Computed values

Within PBEsol, HfNi3 (space group Pmmn) (remark: without LO-TO splitting) is found to have a highest Γ-point phonon frequency of 268 cm⁻¹.

CaPbMo2O8 (space group I-4) was studied in SevenNet-l3i5 (machine-learned potential) (remark: without LO-TO splitting), where its highest Γ-point phonon frequency equals 831 cm⁻¹.

Within PET-OMat-S (machine-learned potential), V2InGe (space group P4/mmm) (remark: without LO-TO splitting) is found to have a highest Γ-point phonon frequency of 263 cm⁻¹.

Within rVV10, Mo3VTe8 (space group Pmm2) (remark: without LO-TO splitting) is found to have a highest Γ-point phonon frequency of 270 cm⁻¹.

Pt2GaSn (space group Fdd2) was studied in r2SCAN (remark: without LO-TO splitting), where its highest Γ-point phonon frequency equals 212 cm⁻¹.

Ba2ScBiNb2O9 (space group Cmmm) was studied in MACE-MPA-0 (machine-learned potential) (remark: without LO-TO splitting), where its highest Γ-point phonon frequency equals 605 cm⁻¹.

Ba6MgCu (space group I4/mmm) was studied in PBEsol (remark: without LO-TO splitting), where its highest Γ-point phonon frequency equals 177 cm⁻¹.

CoPdPt6Ge4 (space group Pm) was studied in SevenNet-0 (machine-learned potential) (remark: doubtful: it relaxed to a cell whose proportions differ from the given one's by over 8%; without LO-TO splitting), where its highest Γ-point phonon frequency equals 243 cm⁻¹.

Within r2SCAN, LaGa2 (space group P6/mmm) (remark: without LO-TO splitting) is found to have a highest Γ-point phonon frequency of 246 cm⁻¹.

Ta2MnPt9 (space group P4/mmm) was studied in SevenNet-l3i5 (machine-learned potential) (remark: without LO-TO splitting), where its highest Γ-point phonon frequency equals 229 cm⁻¹.

Ba2SnOS3 (space group Immm) was studied in SevenNet-0+D3(BJ) (machine-learned potential) (remark: without LO-TO splitting), where its highest Γ-point phonon frequency equals 392 cm⁻¹.

Ag5In2 (space group Cccm) was studied in PBEsol (remark: without LO-TO splitting), where its highest Γ-point phonon frequency equals 172 cm⁻¹.